{"formula": "isolated neutral Ni–Rb diatomic system", "case": "lowest electronic state found, head-on collision, by centre-of-mass energy", "xc": "scalar-relativistic CCSD(T)", "remark": "not checked against measurements; less sure, as one determinant describes the pair poorly", "distance of closest approach (at 1 eV) [Å]": 1.958, "distance of closest approach (at 3 eV) [Å]": 1.734}
{"formula": "O atom transfer from adsorbed CO2 to the Al-terminated Al3Ti(110) surface, leaving CO*", "xc": "harmonic transition-state theory on r²SCAN+rVV10//rev-vdW-DF2", "remark": "the same calculation in rev-vdW-DF2 missed its lab check on barriers", "log10 of the forward rate constant in s⁻¹ (200 °C)": 12.3, "log10 of the forward rate constant in s⁻¹ (300 °C)": 12.5, "log10 of the forward rate constant in s⁻¹ (400 °C)": 12.6, "log10 of the backward rate constant in s⁻¹ (300 °C, per site at unit coverages)": -2.3, "log10 of the reaction probability per collision from the gas (300 °C)": 0.0}
{"formula": "polar o-phase (Pca21) ZrO2(001) with IrAl(110) top and bottom contacts shorted together", "case": "8 cation planes thick, CsCl-type IrAl strained to fit the film, abrupt single-domain model, polarization counted from cubic fluorite, at the interface that the polarization points toward", "xc": "r²SCAN+rVV10", "remark": "not checked against measurements", "areal density of contacts from the film's O to the electrode's Al [per nm²]": 3.8, "shortest length of contacts from the film's O to the electrode's Al [Å]": 1.82, "mean length of contacts from the film's O to the electrode's Al [Å]": 1.89, "areal density of contacts from the film's O to the electrode's Ir [per nm²]": 2.5, "shortest length of contacts from the film's O to the electrode's Ir [Å]": 2.10, "mean length of contacts from the film's O to the electrode's Ir [Å]": 2.16}
{"formula": "RhAl (rhodium aluminide)", "sg": "Pm-3m", "case": "off-center substitutional F at the Rh site", "xc": "PBEsol", "remark": "not checked against measurements", "formation energy relative to that of F's most stable site (extreme Rh-rich limit, where a native defect costs no energy) [eV]": 0.61, "formation energy relative to that of F's most stable site (extreme Al-rich limit, where a native defect costs no energy) [eV]": 0.00, "formation energy relative to that of F's most stable site (chemical potentials midway between their two extremes) [eV]": 0.00}
{"formula": "bulk crystalline GaF3", "sg": "R-3c", "case": "etch reaction GaF3(s) + Hhfac(g) → GaF2(hfac)(g) + HF(g)", "xc": "r²SCAN+rVV10", "overall reaction energy per atom removed [eV]": 2.07}
{"formula": "clean TiN(100)", "case": "reaction [C5H7O2]* + MoOCl4 → Cl* + [C5H7O2]MoOCl3* at a full inhibitor layer of acetylacetone (enol) (bound by Hacac → C5H7O2* + ½ H2; 3.4 per nm²), 1.78 nm² cell, gas at 10 Pa", "xc": "transition-state theory on r²SCAN+rVV10", "remark": "not checked against measurements; each molecule is taken to wait as the bound ion; from a constrained structure, not a true saddle; its electronic state is in doubt; the adsorbed precursor is ionized, so this holds only at about one per cell; the top may be a constrained point on the way into the layer; with estimated vibrations", "log10 of the prefactor of the reaction from the adsorbed state in s⁻¹ (400 °C)": 12.2, "log10 of the rate constant of the reaction from the adsorbed state in s⁻¹ (400 °C)": -4.6}
{"formula": "adsorbed CH2 on bare Mo(110)", "case": "coverage 0.89 per nm², intact", "xc": "RPBE", "remark": "the same calculation in r2SCAN+rVV10 missed its lab check", "adsorption energy (negative if bound) [eV]": -4.31}
{"formula": "a-In-Si-Zn-O with an In:Si:Zn atomic ratio of 3:1:2", "xc": "r²SCAN", "remark": "a learned potential made the glass; not checked against measurements", "mean coordination number of O": 3.46}
{"formula": "In in place of one Pt atom in the top plane of the Pt(111) surface", "xc": "rev-vdW-DF2", "height of In above the clean surface's top atoms [Å]": 0.35, "displacement of In from the lattice site [Å]": 0.35, "distance from In to the nearest Pt [Å]": 2.83, "Bader charge of In [e]": 0.86, "largest displacement of a host atom [Å]": 0.05}
{"formula": "β-ZrF4(100)", "case": "ligand transfer F* + Hacac → acac* + HF, which hands acac to a top Zr atom (originally bonded to 6 F), 1.54 nm² cell", "xc": "r²SCAN+rVV10", "remark": "this method missed its lab check on barriers", "activation barrier (from the adsorbed state) [eV]": 0.65, "transition-state energy (relative to the separated reactants) [eV]": -1.29, "reverse barrier (from the adsorbed products) [eV]": 0.23, "overall barrier (largest rise from any state to a later one, desorption included) [eV]": 0.94}
{"formula": "diffusion of the O vacancy along the (100) twin boundary in monoclinic HfO2", "case": "charge +2", "xc": "HSE06", "remark": "not checked against measurements; no finite-size charge correction", "migration barrier (along [010]) [eV]": 1.00, "migration barrier (along [001]) [eV]": 0.83, "migration barrier in the easiest direction minus the bulk's [eV]": -0.01}
{"formula": "single Fe adatom on suspended graphene with a six-atom vacancy formed by removing one hexagonal ring", "xc": "r²SCAN+rVV10", "remark": "this method missed its lab check", "binding energy (at its deepest site, against the free atom, positive if bound) [eV]": 6.18, "energy relative to bulk Fe (at its deepest site) [eV]": -1.29, "energy relative to an adatom on the pristine sheet (at its deepest site) [eV]": -5.52}
{"formula": "sinoite (disilicon dinitride oxide)", "case": "V(Si) center, net spin 0 μB at charge 0 and 1 μB at charge -1, in a metastable form at charge 0", "xc": "r²SCAN", "remark": "a lower electronic state was found; one charge is never the lowest (negative U); the carrier changes its orbital on the way; from an extrapolated curve; such barriers missed their lab check, and real ones can be far lower", "classical capture barrier from the configuration-coordinate curves (hole capture at charge -1) [eV]": 0.05}
{"formula": "gas-phase reaction Bi(SiH3)Cl2 → BiCl2 + SiH3", "xc": "a collision-limit estimate on ωB97M-V//PBE0-D3(BJ)", "remark": "not checked against measurements", "log10 of an upper bound on the high-pressure rate constant in s⁻¹ (200 °C)": -4.0, "log10 of an upper bound on the high-pressure rate constant in s⁻¹ (300 °C)": -0.2, "log10 of an upper bound on the high-pressure rate constant in s⁻¹ (400 °C)": 2.5}
{"formula": "amorphous SiO2 with 4.1 OH per nm²", "case": "band of the Hf-Cl stretch of Cl bonded to Hf (mixed with the torsion of OH bonded to Si; one mode per cell) at the reacting site before the step O-H* + O-HfCl3* → (O)2HfCl2* + HCl (earlier: HfCl4 binds at O-H and loses Cl as HCl), 1.5 nm² cell", "xc": "rev-vdW-DF2", "remark": "not checked against measurements; one small patch, and a learned potential made the glass; less sure, as it couples to atoms that were held", "infrared intensity (per cell, field normal to the surface) [km/mol]": 19}
{"formula": "a stack of MoSe2, WSe2 and WSe2 (bottom to top) in AbA CaC AcA stacking", "case": "sites lettered from the bottom, anions in capitals, strained to a common lattice", "xc": "r²SCAN+rVV10", "remark": "not checked against measurements", "lattice constant [Å]": 3.303, "biaxial strain of the MoSe2 layer [%]": 0.02, "biaxial strain of the WSe2 layer [%]": -0.01, "interlayer binding energy (per interface) [meV/Å²]": 21.94, "electrostatic potential step (vacuum above minus below) [mV]": 83.9, "out-of-plane 2D polarization (positive upward) [pC/m]": 0.743}
{"formula": "interstitial O2 in an amorphous In–Ga–Zn oxide with atomic ratio In:Ga:Zn = 2:1:2", "case": "at a site beside a void where it rests at charge 0 as a triplet O2 molecule, with O bonded to no metal, and O bonded to Zn at 2.32 Å", "xc": "HSE06", "remark": "a learned potential made the glass; not checked against measurements, and a related check on crystals missed; one site in one model; includes a lasting rearrangement of the glass", "effective correlation energy U [eV]": 0.11}
{"formula": "substitutional Ni at the Ir site 0.8 Å below the Si-terminated IrSi(011) surface", "case": "axes b < a < c", "xc": "r²SCAN+rVV10 on rescaled rev-vdW-DF2 geometries", "remark": "the same calculation in rev-vdW-DF2 missed its lab check on pure metals", "substitution energy (Ni taken from ferromagnetic solid Ni, Ir returned to solid Ir) [eV]": 0.10, "segregation energy (from the like site 3.5 Å deep, negative if this site is favored) [eV]": -0.02}
{"formula": "a regular Si-Si bond with added H and NH2 near the interface of SiO2 on Si(001) (model 2)", "case": "1.9 Å into the Si from interface 1", "xc": "HSE06", "remark": "one site in one model; a lower structure may be missing; not checked against measurements", "passivation reaction energy (negative if exothermic) exchanging atoms with H2 molecules and N2 molecules (Fermi level at mid-gap of Si) [eV]": -0.82, "passivation reaction energy (negative if exothermic) from NH3 (Fermi level at mid-gap of Si) [eV]": 0.29}
{"formula": "the reaction TiI4(g) + 4 SiH2Cl2(g) → TiSi2(s) + 2 SiI2(g) + 8 HCl(g)", "xc": "CCSD(T) with measured sublimation enthalpies and rev-vdW-DF2's formation energy of the solid", "reaction enthalpy at 298 K [eV]": 8.36}
{"formula": "gaseous Ru(chd)(CO)3", "case": "name: tricarbonyl(1,3-cyclohexadiene)ruthenium", "xc": "r²SCAN-D4//ωB97X-D3(BJ)", "remark": "not checked against measurements", "vertical ionization energy [eV]": 8.12, "adiabatic ionization energy [eV]": 7.50, "adiabatic electron affinity (the anion is rearranged) [eV]": 0.70, "anion vertical detachment energy (the anion is rearranged) [eV]": 2.23}
{"formula": "wurtzite GaN with Mg on 4.17% of the cation sites and Hf on 4.17% of the cation sites", "case": "stress-free, one quasi-random Ga44Mg2Hf2N48 cell, lowest unconstrained path found for polarization reversal in 48 formula units", "xc": "r²SCAN", "remark": "not checked against measurements", "switching barrier [meV per formula unit]": 108.2}
{"formula": "reaction MoO2Cl2* + Si* → MoO2Cl* + SiCl* on Mo/Si-terminated tetragonal MoSi2(110)", "xc": "RPBE//rev-vdW-DF2", "remark": "this method puts whole depositions too far uphill", "reaction energy (each species adsorbed separately) [eV]": 0.11}
{"formula": "a-Al2O3 slab with 7.2 surface OH per nm²", "case": "reaction benzaldehyde → benzaldehyde* (bound by its C and its O), 1.11 nm² cell", "xc": "r²SCAN+rVV10", "remark": "one patch of a glass that a learned potential made; the slab has a lower form", "C-O distance at the transition state (a bond that the reaction forms) [Å]": 1.67, "O-Al distance at the transition state (a bond that the reaction forms) [Å]": 1.81, "lower bound on the transition state's imaginary frequency [cm-1]": 112}
{"formula": "amorphous indium gallium zinc oxide with an atomic ratio of In:Ga:Zn = 4:1:1", "case": "O atom (bonded to 4 In; 3.39 Å from the defect) at interstitial H (charge -1; as H on metal; nearest metals In at 1.9 Å, In at 2.0 Å, Ga at 2.8 Å, In at 3.0 Å and In at 3.1 Å)", "xc": "LAK on r²SCAN geometries", "remark": "such values missed their lab check; a learned potential made the glass; usually not the lowest form at this charge", "quadrupole coupling C_Q of ¹⁷O [MHz]": 1.88}
{"formula": "Mo(HCl)(NH2)* → Mo(NH2)* + HCl* on the Mo/N-terminated β-Mo2N(001) surface", "xc": "r²SCAN+rVV10//rev-vdW-DF2", "remark": "this method puts whole depositions too far uphill", "reaction energy (each species adsorbed separately) [eV]": -0.02}
{"formula": "YAG garnet", "case": "Mg(Al) center, on the 16a site with 6 O neighbours at a mean 1.92 Å", "xc": "r²SCAN", "unpaired electrons (charge +1)": 0.0, "unpaired electrons (charge 0)": 1, "unpaired electrons (charge -1)": 0.0}
{"formula": "non-crystalline InGaZnO4", "case": "Ga atom (bonded to 4 O; 3.78 Å from the defect) at an O vacancy holding two H (charge 0; as two H on metals; the missing O was bonded to 2 Ga and 1 Zn; nearest metals Ga at 1.7 Å, Ga at 1.9 Å, Zn at 2.0 Å, Zn at 3.8 Å and In at 3.9 Å)", "xc": "r²SCAN", "remark": "such values missed their lab check; a learned potential made the glass", "quadrupole coupling C_Q of ⁷¹Ga [MHz]": 10.4, "field-gradient asymmetry η": 0.35}
{"formula": "gaseous ReF⁻", "case": "sextet, anion of: rhenium monofluoride", "xc": "ωB97X-D3(BJ)", "Re-F distance [Å]": 2.042}
{"formula": "the reaction CH3C(C)CHC(C)CH* + O* → CH3C(C)CHC(C)C* + OH* on Ru(0001)", "xc": "optB88-vdW//rev-vdW-DF2", "remark": "not checked against measurements", "reaction energy (each species adsorbed separately) [eV]": 0.75}
{"formula": "gaseous SiF3Cl", "case": "name: chlorotrifluorosilane", "xc": "ωB97X-D3(BJ)", "Hirshfeld charge on the Si atom [e]": 0.59, "Hirshfeld charge on each F atom [e]": -0.18, "Hirshfeld charge on the Cl atom [e]": -0.07}
{"formula": "O vacancy with 2 added H near the a-SiO2/a-InGaZnO4 interface (model 2)", "case": "0.5 Å into the amorphous InGaZnO4 from interface 2", "xc": "HISS", "remark": "one site in one model; the defect moves or rebonds away from this site; a lower structure may be missing; a nearby site is lower; a lower state of another sort isn't counted; not checked against measurements", "binding energy (positive if bound) relative to 2 free H atoms (charge +2 before and after) [eV]": 4.75, "binding energy (positive if bound) relative to 2 free H atoms (Fermi level at the CBM of amorphous InGaZnO4) [eV]": 4.75}